Calculated properties

With r²SCAN+rVV10, we obtain for a surface Hf atom (bonded to 6 O, and to N of the adsorbate; 1.1 Å below the adsorbate-free surface's top heavy atom; one of 2 alike) beside the adsorbed product of the step O-H* + Ta(NMe2)5 → O-Ta(NMe2)4* + HNMe2 on hydroxylated m-HfO2(001) slab with 7.6 bridge-bonded OH per nm² of surface (adsorbed at an areal density of 0.95/nm²) (remark: the product may have lower forms) a shortest bond length Hf-O of 2.06 Å, a longest bond length Hf-O of 2.25 Å and a bond length Hf-N (to the adsorbate) of 2.32 Å.